{"compound": "octafluorocyclobutane adsorbed on bare wurtzite ZnO(10-10)", "system": "molecular adsorption, coverage 0.75 nm⁻²", "method": "ωB97M-V//r2SCAN+rVV10", "remark": "not checked against measurements", "adsorption energy, negative when adsorption is favourable [eV]": -0.58}
{"compound": "bilayer of H-WSeTe (Te-W-Se from the bottom) on H-WSeTe (Se-W-Te from the bottom) in AbA CbC stacking", "system": "site order: bottom to top, uppercase = anion", "method": "DFT (LDA)", "remark": "not checked against measurements", "calculated band-gap energy [eV]": 1.3}
{"compound": "isolated Ge adatom on Ag(111)", "method": "r2SCAN+rVV10", "energy change upon incorporation by exchange with a surface atom [eV]": 0.225}
{"compound": "aqueous cleavage of the Si-B bond of SiF3-BH3⁻ (a cluster model of boron-doped silicon) by water", "system": "associative route in pure H₂O, 3 explicit waters in addition to the reactants", "method": "PBE0-D3(BJ)/SMD//B3LYP-D4", "remark": "this method missed its lab check", "overall free-energy barrier ΔG‡ (25 °C, largest climb from the reactants or any earlier minimum) [kJ/mol]": 135.1, "log₁₀(k_TST/s⁻¹) per bond (pure H₂O, 25 °C)": -10.9}
{"compound": "amorphous InGaZnO_x (In/Ga/Zn molar ratio 1/3/2)", "system": "Zn atom (bonded to 4 O; 3.35 Å from the defect) at an O vacancy (charge +2; the missing O was bonded to 1 In, 1 Ga and 2 Zn; nearest metals Ga at 1.9 Å, Zn at 2.3 Å, Zn at 2.3 Å, In at 2.8 Å and Zn at 3.4 Å)", "method": "DFT-r2SCAN", "remark": "not checked against measurements; a learned potential made the glass; without the cell's charged background, about 0.2 eV higher per unit of positive charge; with the core hole its sign may differ", "Zn 1s XPS binding energy shift (initial-state approximation) referenced to the mean of all Zn sites in the defect-free film [eV]": 0.13, "change in the atom's initial-state Zn 1s binding energy on introducing the defect [eV]": 0.12}
{"compound": "a-InZnO (In:Zn = 1:2)", "system": "O atom (of a hydroxyl; neighbours Zn at 2.04 Å (which has 4 O), In at 2.16 Å (6 O), Zn at 2.20 Å (5 O); H at 0.974 Å; 0.97 Å from the defect) at interstitial H (charge +1; as a hydroxyl; nearest metals Zn at 2.4 Å, Zn at 2.5 Å, Zn at 2.5 Å, In at 2.6 Å and Zn at 2.6 Å)", "method": "r2SCAN with half a core hole", "remark": "such values missed their lab check; a learned potential made the glass", "ΔE_onset (O K-edge XAS, relative to the same atom without the defect) [eV]": 2.43, "change in oxygen K-edge X-ray absorption centroid energy from that of the same atom without the defect [eV]": 1.45}
{"compound": "titanium monosilicide", "space_group": "Pnma, orthorhombic", "system": "free-standing (001) nanofilm (thickness 1.75 nm), 28-atomic-layer slab, Si/Ti-terminated on both sides with an as-cut spacing of 1.13 Å to the next Si/Ti layer, transport along [100] at 300 K", "method": "PBEsol on rescaled r2SCAN geometries", "remark": "not checked against measurements", "ballistic conductance per unit width for a Fermi level shift of -0.2 eV [G₀/nm]": 6.00, "ballistic conductance per unit width for a Fermi level shift of -0.1 eV [G₀/nm]": 5.05, "ballistic conductance per unit width for a Fermi level shift of +0.1 eV [G₀/nm]": 4.83, "ballistic conductance per unit width for a Fermi level shift of +0.2 eV [G₀/nm]": 4.78}
{"compound": "in-plane migration of the substitutional Cu plus Ru-site vacancy pair along the Σ3 (111)[1-10] symmetric tilt boundary of RuAl with the CsCl structure", "method": "DFT-PBEsol", "remark": "not checked against measurements", "defect segregation energy, E_seg, from the RuAl bulk to the boundary (negative for attraction) [eV]": -0.95}
{"compound": "Al₃Ir", "space_group": "P6₃/mmc, hexagonal", "system": "Na₃As prototype, [0001] tensile loading, all other stresses zero", "method": "DFT-r2SCAN", "ΔV/V0 at 15% tensile strain [%]": 12.0, "ΔV/V0 at 17.5% tensile strain [%]": 14.1}
{"compound": "α-cristobalite SiO2(101) with 4.9 single silanols per nm²", "system": "O atom (in CH3O3Zn; bonded to O and Zn; accepting an H bond from O) of the adsorbed product of the step O-ZnMe* + O3 → O-Zn(OOOMe)* (earlier: ZnMe2 binds at O-H and loses Me as CH4), coverage 0.61 per nm²", "method": "r2SCAN ΔSCF on r2SCAN+rVV10 geometries", "remark": "not checked against measurements; the product may have lower forms", "O 1s BE shift due to initial-state effects (reference: O attached to one O in an isolated O₃ molecule) [eV]": -2.05}
{"compound": "wurtzite gallium(III) nitride", "system": "zinc–hydrogen defect pair (Zn_Ga–Hᵢ), lowest-energy configuration for each charge state", "method": "DFT-r2SCAN", "remark": "not checked against measurements", "relaxation volume in charge state 0 [Å3]": 6.8, "dE_f/dε for biaxial strain in the (001) plane, tension positive, q = 0 [meV/%]": -87, "formation energy change per unit tensile strain under [100] uniaxial stress, defect charge 0 [meV/%]": -29}
{"compound": "a-GaZnO (Ga:Zn = 5:1)", "system": "O atom (neighbours Ga at 1.85 Å (which has 4 O), Ga at 1.94 Å (5 O), Zn at 2.08 Å (4 O); 2.45 Å from the defect) at interstitial H (charge -1; as H on metal; nearest metals Ga at 1.6 Å, Zn at 1.9 Å, Ga at 3.0 Å, Ga at 3.2 Å and Ga at 3.2 Å)", "method": "HSE06 on r2SCAN geometries", "remark": "such values missed their lab check; a learned potential made the glass; usually not the lowest form at this charge", "nuclear quadrupole coupling constant C_Q of ¹⁷O [MHz]": 4.91, "quadrupolar asymmetry parameter ηQ": 0.73}
{"compound": "Hf₀.₅Zr₀.₅O₂ in the monoclinic P21/c phase, Al substituting on 6.25% of cation sites and H on 3.12% of anion sites", "system": "unstressed, disorder represented by a single Hf₁₅Zr₁₅Al₂O₆₂H₂ quasirandom cell", "method": "DFT-PBEsol", "remark": "not checked against measurements", "energy above the polar orthorhombic phase (Pca2_1) [meV per formula unit]": -47.5}
{"compound": "Si(001)-(2×1):H", "system": "reaction Si(SiH3)4(g) + H* → Si(SiH3)3* + SiH4(g) (exchange with a surface group; the two bonds swap partners) at a surface Si atom, slab area 2.36 nm² per cell", "method": "transition-state theory on HSE06-D3(BJ)//r2SCAN+rVV10 with a ωB97M-V cluster correction", "remark": "not checked against measurements", "decadic logarithm of the unimolecular rate constant (s⁻¹) for reaction of the adsorbed complex at 400 °C": -8.6, "decadic logarithm of the unimolecular rate constant (s⁻¹) for reaction of the adsorbed complex at 600 °C": -3.8, "decadic logarithm of the unimolecular rate constant (s⁻¹) for reaction of the adsorbed complex at 800 °C": -0.8, "decadic logarithm of the unimolecular rate constant (s⁻¹) for reaction of the adsorbed complex at 1000 °C": 1.2}
{"compound": "cubic rocksalt (B1) AlN with magnesium and tin substituting 16.7% and 16.7% of the cations, respectively", "system": "unstressed, disorder represented by a single Al₃₂Mg₈Sn₈N₄₈ quasirandom cell", "method": "DFT (LDA)", "remark": "the same calculation in HSE06 missed its lab check", "calculated band-gap energy (counting any defect levels) [eV]": 2.8}
{"compound": "gaseous SiCpH", "system": "name: (cyclopentadienyl)hydridosilicon", "method": "binary-encounter-Bethe (BEB) theory on G0W0 levels//ωB97X-D3(BJ)", "remark": "not checked against measurements", "total ionization cross section at an incident electron energy of 70 eV [Å²]": 16.4, "total ionization cross section at an incident electron energy of 100 eV [Å²]": 15.5, "total ionization cross section at an incident electron energy of 200 eV [Å²]": 11.9, "total ionization cross section at an incident electron energy of 500 eV [Å²]": 6.77, "total ionization cross section at an incident electron energy of 1000 eV [Å²]": 4.06}
{"compound": "2H-phase MoS₂ (P63/mmc) with 2.08% C-for-S substitution (dopant concentration 7.7×10²⁰ cm⁻³)", "system": "bulk layered compound, periodic impurities in the neutral charge state, lattice vectors from r2SCAN+rVV10 before doping, SOC off", "method": "LAK on r2SCAN+rVV10 geometries", "remark": "not checked against measurements; the valence band edge is ill-defined", "ΔE on doping of the lowest split VBM level [eV]": -0.195, "VBM spectral weight (lowest split component) [%]": 71, "Ev(doped) − Ev(undoped) for the second-lowest sublevel of the split edge [eV]": 0.531, "spectral weight (SW) of the second lowest of the levels split from the top of the valence band [%]": 24}
{"compound": "clean rutile SnO₂(110)", "system": "ordered monolayer of the amine C4H11N (R-NH2 → RNH2*, R = butyl)", "method": "r2SCAN+rVV10 on rev-vdW-DF2 geometries", "remark": "this kind of calculation missed its lab check; sensitive to the slab's thickness; at one density or more, not every molecule is bonded to the surface", "grafting density giving the lowest per-molecule energy (of 2.33, 3.11 and 4.66) [molecules/nm²]": 2.33}
{"compound": "wurtzite aluminium nitride", "system": "sulfur–silicon defect pair (S_N–Si_Al), charge +1, Cs symmetry, atom: the defect's Si, with 3 N and 1 S as neighbours", "method": "RPBE at r2SCAN's lattice", "Einstein frequency along the stiffest axis (all other atoms fixed) [cm^-1]": 548}
{"compound": "c-boron nitride", "system": "diffusion of nitrogen-site oxygen via nitrogen vacancies, path: the lowest for long-range travel, charge +2", "method": "DFT-PBEsol", "remark": "the pair may not be bound; a rival form or path lies close; not checked against measurements", "lowest principal value of the migration dipole tensor, P_saddle − ⟨P_ground⟩ with the ground state averaged over its orientations (positive when it dilates the lattice) [eV]": -11.6, "intermediate principal component of the activation elastic dipole, saddle point minus orientation-averaged ground state (positive if it expands the crystal) [eV]": 10.6, "largest principal value of the saddle-point elastic dipole tensor relative to the orientationally averaged ground-state dipole tensor (positive for lattice expansion) [eV]": 32.4}
{"compound": "HfSiO4", "space_group": "I41/amd", "system": "W on Hf's site, with the pure elements as reservoirs", "method": "rev-vdW-DF2 with HSE06 band edges", "remark": "not checked against measurements", "defect formation enthalpy with the Fermi energy at midgap [eV]": 6.67, "equilibrium charge state for a mid-gap Fermi level [e]": 1}
{"compound": "SiC", "space_group": "F-43m", "system": "Sc on Si's site at the C core of the 30° Shockley partial, Burgers vector 1/6⟨112⟩, line along ⟨110⟩, glide plane (111), core structure: glide set, with its core atoms paired along the line, one defect per 12.3 Å of line", "method": "HSE06 on r2SCAN geometries", "remark": "not checked against measurements", "thermodynamically stable defect charge state at the core, midgap Fermi level [e]": -1, "ground-state charge of the defect in bulk material away from the dislocation, EF at the middle of the band gap [e]": -1, "core-site defect level (0/-1) above bulk Ev [eV]": 1.10, "0/-1 charge-state transition energy in the bulk crystal, away from the dislocation, referenced to the bulk valence band edge [eV]": 0.57}
{"compound": "substrate-free (0001) slab of 6 cation planes cut from hexagonal La₂O₃ (space group P-3m1)", "system": "indexed on a 3.9 × 3.9 × 6.1 Å cell, 2×2 cell, bare, doped with 2 N for O and 1 O vacancy per 53 Å² cell, dopants in the middle layers", "method": "LDA on r2SCAN+rVV10 geometries", "remark": "not checked against measurements", "N solution energy E_sol (NH₃ as source, H₂O as by-product) [eV per N]": 3.915, "magnitude of the change in the vacuum-level step ΔE_vac due to doping [eV]": 0.41}
{"compound": "cubic SiC (3C, F-43m) doped with 7.6×10²⁰ cm⁻³ Mg (1.56% of the Si sites)", "system": "periodic dopants in charge state q = 0, undoped lattice parameters from r2SCAN, w/o SOC", "method": "DFT-r2SCAN", "remark": "not checked against measurements", "conduction-band shift ΔEc relative to the undoped crystal, aligned at the host cores [eV]": 0.052, "retained spectral weight at the conduction band minimum (CBM) [%]": 99, "magnesium character of the conduction band edge [%]": 0.4, "minority-spin CBM minus majority-spin CBM [eV]": 0.006}
{"compound": "Ga₂O₃ with an amorphous structure", "system": "O atom (bonded to 3 Ga; 3.33 Å from the defect) at an O vacancy with one H 2.3 Å away (charge -1; as H on metal; the missing O was bonded to 3 Ga; the metals nearest to the vacant site are Ga at 1.0 Å, Ga at 1.7 Å, Ga at 3.0 Å, Ga at 3.5 Å and Ga at 3.6 Å)", "method": "LAK on r2SCAN geometries", "remark": "such values missed their lab check; a learned potential made the glass; metals trap two of the electrons; includes a lasting rearrangement of the glass", "nuclear quadrupole coupling constant C_Q of ¹⁷O [MHz]": 6.70}
{"compound": "amorphous Ga-Zn oxide (Ga:Zn = 1:2)", "system": "Ga atom (with a share of the trapped electrons; neighbours O at 1.86, 1.87 and 1.99 Å; nearest metal Zn at 2.44 Å; 2.39 Å from the defect) at interstitial H (charge -1; as a hydroxyl; nearest metals Ga at 2.4 Å, Zn at 2.5 Å, Zn at 2.5 Å, Zn at 2.7 Å and Zn at 2.7 Å)", "method": "r2SCAN ΔSCF", "remark": "not checked against measurements; a learned potential made the glass; metals trap two of the electrons, and in HSE06 such forms are almost never as stable as charge +1; includes a lasting rearrangement of the glass; without the cell's charged background, about 0.2 eV higher per unit of positive charge", "ΔBE(Ga 2p) relative to the Ga mean in the defect-free film [eV]": -0.55}
{"compound": "α-aluminium oxide", "space_group": "R-3c, rhombohedral", "system": "carbon–vacancy defect pair (C_Al–Va_Al), charge state +2, slightly distorted from C3 to C1 symmetry", "method": "HSE06 at r2SCAN's lattice", "remark": "the ground state's spin is unsure", "average distance between the defect C atom and 3 neighboring O atoms [Å]": 1.284}
{"compound": "the gas-phase ligand exchange IrCl3 + SiH3N(CH3)2 → Ir(N(CH3)2)Cl2 + SiH3Cl", "method": "ωB97X-D3(BJ)", "reaction entropy ΔSr (298 K, 1 bar) [J/(mol K)]": -29.7, "change in zero-point energy on reaction [kJ/mol]": 0.9}
{"compound": "zinc-blende InP", "space_group": "F-43m", "system": "O on P's site next to S on P's site, charge +1, spin 1/2, about Cs symmetry", "method": "r2SCAN on HSE06 geometries", "remark": "this charge is never the stable one", "summed spin population Σρ(In) [electrons]": 0.45, "summed spin population Σρ(O) [electrons]": 0.10, "summed spin population Σρ(P) [electrons]": 0.42, "summed spin population Σρ(S) [electrons]": 0.03}
{"compound": "shorted metal-ferroelectric-metal structure of Pca2_1 Hf₀.₅Zr₀.₅O₂(001) with Mo(110) as top and bottom electrodes", "system": "8 cation planes thick, ordered alloy, bcc Mo strained to fit the film, abrupt single-domain model, polarization counted from cubic fluorite, with Nb in place of the metal of the electrode's first plane at its top interface, polarized toward the top interface, planes counted from the interface that the polarization points away from", "method": "r2SCAN+rVV10", "remark": "not checked against measurements", "Fermi-level density of states of cation layer 7 [per eV per cation]": 0.013, "Fermi-level density of states of cation layer 8 [per eV per cation]": 0.22}
{"compound": "tungsten semicarbide", "space_group": "P-31m, trigonal", "system": "vanadium on the tungsten site, element-rich limits at μi = μi(pure element) or where a vacancy formation energy reaches zero, other compounds neglected", "method": "DFT-r2SCAN", "remark": "not checked against measurements", "solution energy of V under W-rich conditions, relative to bulk V [eV]": -1.17, "solution energy of V under C-rich conditions, relative to bulk V [eV]": -1.21}
{"compound": "RuCl₂(CO)₃* + B* → RuCl(CO)₃* + BCl* on Ru(0001) (23.9 B/nm² precoverage)", "system": "cell cross-section 1.59 nm^2", "method": "harmonic transition-state theory on optB88-vdW//rev-vdW-DF2", "remark": "the same calculation in rev-vdW-DF2 missed its lab check on clean surfaces' barriers; an adsorbed state may be short-lived; the barrier may be too high, as the path starts above the reactants' lowest state; the surface itself rearranges; the layer rearranges into a higher form than its reference, and a lower one may exist; the search may have missed a lower arrangement of the layer; may be too fast, as any rise to the separated fragments isn't counted", "log10 of the forward rate coefficient in s⁻¹ per surface site at 200 °C, for unit coverages of the reactants": -8.8, "log10 of the forward rate coefficient in s⁻¹ per surface site at 300 °C, for unit coverages of the reactants": -4.9, "log10 of the forward rate coefficient in s⁻¹ per surface site at 400 °C, for unit coverages of the reactants": -2.2}